Calculated properties

r²SCAN+rVV10 predicts that CdSb₂(100) surface (space group I4₁22) (outermost layer a half layer of Cd, subsurface Sb, from the bulk band edges) has an ionization potential (IP) of 4.6 eV.
HSE06 predicts that the (010) surface of CuGaTeSe (space group Cc) (ending in GaTeSe over Cu, from the bulk band edges) has an ionization potential (IP) of 5.3 eV.
r2SCAN predicts that melilite-type Ge₂OS₆Sr₂Zn(100) surface (outermost layer S, subsurface Sr, from the bulk band edges) has an ionization potential (IP) of 7.1 eV.
r2SCAN gives Na₂S₂O₆·2H₂O(010) surface (space group Pnma) (outermost layer H, subsurface H (out of NaH), O, Na (out of NaH) and 2 O, from the bulk band edges) an ionization potential (IP) of 5.7 eV.
HSE06 gives the (111) surface of C10H8CoN6O4S2 (space group P-1) (ending in H over CHO, CN (out of CHN) and CHN, from the bulk band edges) an ionization potential (IP) of 5.2 eV.
r2SCAN predicts that Cu₃La₈O₁₆(011̄) surface (space group P1) (outermost layer O, subsurface La and O, from the bulk band edges) has an ionization potential (IP) of 4.0 eV.
r²SCAN+rVV10 predicts that AlCs₃Te₃(010) surface (space group P2₁/c) (outermost layer Cs, subsurface Te, from the bulk band edges) has an ionization potential (IP) of 4.1 eV.
r2SCAN predicts that Cu₃PS₂Se₂(110) surface (space group Pmn2₁) (outermost layer Cu, subsurface Se, from the bulk band edges) has an ionization potential (IP) of 4.8 eV.
HSE06 gives the (010) surface of MgNb2O4 (space group Pbcm) (ending in half a plane of Mg over 2 O, from the bulk band edges) an ionization potential (IP) of 2.9 eV.
r2SCAN predicts that Cu₂Ga₂Se₃Te(110) surface (space group C2) (outermost layer Cu, subsurface Se, from the bulk band edges) has an ionization potential (IP) of 5.1 eV.
HSE06 gives the (110) surface of BiVSbO6 (space group C2/c) (ending in VSb over 4 O, from the bulk band edges) an ionization potential (IP) of 6.2 eV.
HSE06 predicts that CuErS₃Sr(130) surface (space group Cmcm) (outermost layer Cu, subsurface SrS, from the bulk band edges) (remark: 4f levels left out) has an ionization potential (IP) of 4.7 eV.
HSE06 predicts that the (101) surface of Y2S3 (space group Pnma) (ending in S over S and YS, from the bulk band edges) has an ionization potential (IP) of 6.5 eV.
HSE06 gives the (010) surface of GaAlSe3 (space group Cc) (ending in half a plane of Ga2Se2 over AlSe2, from the bulk band edges) an ionization potential (IP) of 6.7 eV.
HSE06 predicts that 9R-barium manganite(011̄2) surface (outermost layer a half layer of O, subsurface Ba, from the bulk band edges) has an ionization potential (IP) of 5.8 eV.
HSE06 predicts that BiPSr₃(010) surface (space group Pnma) (outermost layer a half layer of SrBi, subsurface Sr, from the bulk band edges) has an ionization potential (IP) of 3.9 eV.